First-principles data

At the rVV10 level, the N$_{O}$ defect (1-fold site) in tetragonal BaH$_{5}$O$_{3}$Br [P4/nmm] (1-in-12 replacement) (remark: doubtful: this method may have relaxed the cell to another structure than the given one) shows a calculated largest eigenvalue gap in the neighborhood of the Fermi level of 4.192 eV and a calculated E$_{LUMO}$ − E$_{HOMO}$ of 0.239 eV.
According to optPBE-vdW, monoclinic ordered MgZr$_{0.5}$Ti$_{0.5}$O$_{3}$ [P2$_{1}$/c] (remark: doubtful) has an effective mass of electrons of 1.17 mₑ.
At the DFT-HSE06 level, the neutral V$_{Au}$ defect (site 1 of 7) in orthorhombic Au$_{12}$CuIn$_{3}$ [Amm2] (32-atom supercell) shows an average DOS within approximately ±0.4 eV of the Fermi level of 0.265 states/eV per atom.
At the SCAN+rVV10 level, Ge substituting for Sn in Sn2Zr3Se8 [C2/m] (1 in 4) shows a calculated largest eigenvalue gap in the neighborhood of the Fermi level of 0.651 eV and a calculated E$_{LUMO}$ − E$_{HOMO}$ of 0.651 eV.
According to DFT-HSE06, the neutral Rb$_{La}$ defect in monoclinic Rb$_{2}$LaBiSe$_{4}$ [P2/m] (32-atom cell, μ$_{i}$ = μ$_{i}$(pure element)) (remark: doubtful: it includes the strain energy of another functional's geometry) has a defect formation energy of 6.6 eV.
According to PBE0, RbNa2AcI6 [R3] has a calculated largest eigenvalue gap in the neighborhood of the Fermi level of 5.611 eV and a calculated E$_{LUMO}$ − E$_{HOMO}$ of 5.611 eV.
According to PET-OMat-S (machine-learned potential), a neutral Xe interstitial in CsCdVCl6 [P312] (27-atom cell, from the pure elements) has a defect formation energy of 1.2 eV.
At the DFT-PBEsol level, tetragonal LaRh$_{2}$P$_{2}$ (100) [I4/mmm] (8.3 Å thick film) shows a calculated E$_{g}$ of 0.0 eV.
At the DFT-PBEsol level, orthorhombic BeCdSe$_{2}$ (010) [Pmc2$_{1}$] (13.9 Å thick film) shows a calculated E$_{g}$ of 1.7 eV.
At the HISS level, tetragonal CaAl$_{4}$ (100) [I4/mmm] (6.4 Å thick film) shows a WF of 4.2 eV.
At the DFT-HSE06 level, orthorhombic CrNiP (010) [Pnma] (7.0 Å thick film) (remark: not the ground state; doubtful) shows a WF of 4.6 eV.
At the DFT-PBEsol level, the neutral Zn$_{i}$ defect in tetragonal Zn$_{2}$SnSe$_{4}$ [P$\bar{4}$2m] (28-atom supercell) shows a calculated E$_{LUMO}$ − E$_{HOMO}$ of 0.000 eV.
According to TM, the Sb$_{Ir}$ defect in L10 NbIr (1-in-16 replacement) has an average DOS within approximately ±0.4 eV of the Fermi level of 0.741 states/eV per atom.
According to MACE-MPA-0 (machine-learned potential), the Sn$_{Ti}$ defect in CsCl-type TiRu (1-in-16 replacement) has a substitution energy E$_{sub}$ of 0.9 eV.
At the HSE12s level, tetragonal TiNi$_{4}$ (110) [I4/m] (15.9 Å thick film) shows a WF of 4.0 eV.
According to DFT-r2SCAN, Ag5Sn [C2/m] (remark: doubtful: two programs disagree under PBEsol) has a real part of the complex refractive index at 193 nm of 1.061.